Computed values

ordered Ge$_{0.75}$Si$_{0.25}$ (P$\bar{3}$m1) (-1% (11$\bar{2}$0) biaxial strain) was studied in Tersoff (force field), where its energy relative to the unstrained cell equals 2.538 meV/atom and its mean in-plane stress, positive in tension equals -1.883 GPa.
Within EAM (force field), Ti$_3$TaAl$_8$ (Imm2) (-2% (010) biaxial strain) (remark: doubtful: it relaxed to a cell whose proportions differ from the given one's by over 8%) is found to have an energy relative to the unstrained cell of 2.760 meV/atom and a mean in-plane stress, positive in tension of -1.381 GPa.
Within DFT-r2SCAN, MgInAlO$_4$ (R3m) (+2% [1$\bar{1}$00] uniaxial strain) is found to have an energy relative to the unstrained cell of 2.536 meV/atom and a uniaxial stress, positive in tension of 3.679 GPa.
ordered Ga$_{0.75}$Al$_{0.25}$P$_{0.75}$Sb$_{0.25}$ (P3m1) (+1.5% (10$\bar{1}$0) biaxial strain) was studied in PET-OMAD-S+D3(BJ) (machine-learned potential), where its energy relative to the unstrained cell equals 4.163 meV/atom and its mean in-plane stress, positive in tension equals 2.049 GPa.
Within CHGNet 0.3.0 (machine-learned potential), Y$_3$Ni$_{13}$B$_2$ (P6/mmm) (+0.5% (0001) biaxial strain) is found to have an energy relative to the unstrained cell of 0.365 meV/atom and a mean in-plane stress, positive in tension of 0.916 GPa.
TiSn$_3$S$_4$Se$_4$ (Cm) (+1.5% [100] uniaxial strain) was studied in DFT-PBEsol, where its energy relative to the unstrained cell equals 0.830 meV/atom and its uniaxial stress, positive in tension equals 0.783 GPa.
Within PET-OMat-S (machine-learned potential), EuZnSiSe4 (Ama2) (+1% biaxial strain in the (010) plane, other dimensions held) is found to have an energy relative to the unstrained cell of 1.100 meV/atom and a mean in-plane stress, positive in tension of 0.628 GPa.
Within PET-OMat-S+D3(BJ) (machine-learned potential), Bi$_2$TiWO$_8$ (C2) (+2.4% [010] uniaxial strain) is found to have an energy relative to the unstrained cell of 2.828 meV/atom and a uniaxial stress, positive in tension of 2.774 GPa.